| Crystal | Case | Method | Remark | Electron energy at the peak of the ionization cross section [eV] |
|---|---|---|---|---|
| gaseous Sn(Me-amd)2 | name: bis(N,N'-dimethylacetamidinato)tin | binary-encounter-Bethe (BEB) theory on Hartree-Fock orbitals with an ωB97M-V threshold | not checked against measurements | 73 |
| gaseous Sn(vinyl) | name: vinyltin | binary-encounter-Bethe (BEB) theory on G0W0 levels//ωB97X-D3(BJ) | not checked against measurements | 56 |
| gaseous AlPhCl2 | name: dichloro(phenyl)aluminium | binary-encounter-Bethe (BEB) theory on G0W0 levels//ωB97X-D3(BJ) | not checked against measurements | 69 |
| gaseous Al(NEt2)3 | name: tris(diethylamido)aluminium | binary-encounter-Bethe (BEB) theory on G0W0 levels//ωB97X-D3(BJ) | not checked against measurements | 72 |